At the transition-state theory on r²SCAN+rVV10 level, the reaction H* + H* → H2(g) (recombinative desorption) at the two atoms of one dimer (Si-H and Si-H) on H-terminated Si(001)-(2×1) under +1.5% biaxial strain (2.44 nm² surface cell) (remark: this method missed its lab check on barriers) shows a log10 k (k in s⁻¹) at 400 °C of -6.2, a log10 k (k in s⁻¹) at 600 °C of -1.7, a log10 k (k in s⁻¹) at 800 °C of 1.2 and a log10 k (k in s⁻¹) at 1000 °C of 3.1.